First-principles data

C12H12Cl4N2O2Pu (P-1)
functional: r2SCAN+rVV10
nearest neighbours (N–H): 1.02 Å
nearest neighbours (H–C): 1.08 Å
nearest neighbours (C–C): 1.35 Å
nearest neighbours (Pu–O): 1.74 Å
nearest neighbours (H–Cl): 2.45 Å

La2Cu3Zn2 (C2/m, No. 12)
functional: r2SCAN
nearest neighbours (Cu–Cu): 2.40 Å
nearest neighbours (Cu–Zn): 2.50 Å
nearest neighbours (La–Cu): 3.12 Å

Mg2NiGe (P63/mmc)
functional: r2SCAN
nearest neighbours (Ni–Ge): 2.41 Å
nearest neighbours (Mg–Ni): 2.79 Å

La2Y3In (Cmmm)
functional: r2SCAN
nearest neighbours (Y–In): 3.19 Å
nearest neighbours (La–Y): 3.48 Å

K2ZnSn (Cmcm, No. 63)
functional: r2SCAN
nearest neighbours (Zn–Sn): 2.59 Å
nearest neighbours (K–K): 3.69 Å

Cu5Zn2 (C2/c, No. 15)
functional: r2SCAN
nearest neighbours (Cu–Zn): 2.52 Å

MgIr2Sn2 (Pmmn, No. 59)
functional: r2SCAN
nearest neighbours (Ir–Sn): 2.66 Å
nearest neighbours (Mg–Ir): 2.76 Å

FrPtTl (C2/m, No. 12)
functional: r2SCAN
nearest neighbours (Pt–Pt): 2.61 Å
nearest neighbours (Pt–Tl): 2.81 Å
nearest neighbours (Fr–Pt): 3.58 Å

Tl3Bi3UTe8 (R-3m)
functional: r2SCAN+rVV10
nearest neighbours (U–Te): 3.10 Å
nearest neighbours (Bi–Te): 3.14 Å
nearest neighbours (Tl–Te): 3.37 Å

RbPb2PuO6 (R3, No. 146)
functional: r2SCAN
nearest neighbours (Pu–O): 2.01 Å
nearest neighbours (Pb–O): 2.40 Å
nearest neighbours (Rb–O): 2.72 Å

C24H10Cr2F4O10P2 (P-1)
functional: r2SCAN+rVV10
nearest neighbours (H–C): 1.08 Å
nearest neighbours (C–O): 1.15 Å
nearest neighbours (C–F): 1.35 Å
nearest neighbours (C–C): 1.39 Å
nearest neighbours (C–P): 1.81 Å
nearest neighbours (Cr–C): 1.86 Å

RaHCl3 (P21/c)
functional: r2SCAN+rVV10
nearest neighbours (H–Cl): 1.39 Å
nearest neighbours (Ra–Cl): 3.10 Å

MoNiGa (Imma)
functional: r2SCAN
nearest neighbours (Ni–Ni): 2.38 Å
nearest neighbours (Ni–Ga): 2.39 Å
nearest neighbours (Mo–Ga): 2.77 Å

NaCaMnO4 (Cmcm, No. 63)
functional: r2SCAN+U
nearest neighbours (Mn–O): 1.66 Å
nearest neighbours (Na–O): 2.31 Å
nearest neighbours (Ca–O): 2.32 Å

NaCaCuF6 (P-31c, No. 163)
functional: r2SCAN
nearest neighbours (Cu–F): 1.89 Å
nearest neighbours (Ca–F): 2.26 Å
nearest neighbours (Na–F): 2.33 Å

BaMgZnO3 (Cmcm, No. 63)
functional: r2SCAN
nearest neighbours (Zn–O): 1.97 Å
nearest neighbours (Mg–O): 1.98 Å
nearest neighbours (Ba–O): 2.78 Å